{"formula": "amorphous In37Mg27Sn19W17 oxide", "xc": "r²SCAN with HSE06's shift", "remark": "a learned potential made the glass", "computed Tauc optical gap [eV]": 3.55, "RI at 633 nm": 2.012}
{"formula": "amorphous Ge31Se48Te21", "xc": "r²SCAN with HSE06's shift", "remark": "a learned potential made the glass", "RI at 1550 nm": 2.854}
{"formula": "non-crystalline (HfO2)0.658(Sc2O3)0.235(La2O3)0.107", "xc": "r²SCAN with HSE06's shift", "remark": "a learned potential made the glass", "computed Tauc optical gap [eV]": 5.40, "RI at 633 nm": 2.082}
{"formula": "non-crystalline H28Si27N25C20 (ρ = 2.561 g/cm³)", "xc": "r²SCAN with HSE06's shift", "remark": "a learned potential made the glass; this method failed a lab check: refractive index", "RI at 633 nm": 2.155}